DFT results

rhombohedral Al3AsO6 (R-3) by r2SCAN+rVV10 => theoretical density 4.02 g cm⁻³, ΔE vs. competing phases 9 meV atom⁻¹, cohesive energy 5.98 eV/atom
monoclinic Na3BiMg2O6 (C2/m) by r²SCAN => theoretical density 5.09 g cm⁻³, ΔE vs. competing phases -15 meV atom⁻¹, cohesive energy 4.19 eV/atom
trigonal Sr4Ta2O9 (P-3m1) by GGA-PBE => formation energy per atom -2.9 eV/atom
tetragonal RuRh2PtAl4 (P4/mmm) by r²SCAN => average volume per atom 13 A^3/atom
monoclinic PbCr2S4 (P2/m) by r2SCAN+rVV10 => ΔE vs. competing phases 49 meV atom⁻¹
LaBi2 (Pnma) by r2SCAN+rVV10 => average volume per atom 32 A^3/atom
orthorhombic AgVSiO5 (Imm2) by r2SCAN+U => formation energy per atom -2.2 eV/atom
orthorhombic CaAg2Fe2S5 (Cmc21) by r²SCAN => theoretical density 3.93 g cm⁻³, ΔE vs. competing phases 98 meV atom⁻¹, cohesive energy 3.94 eV/atom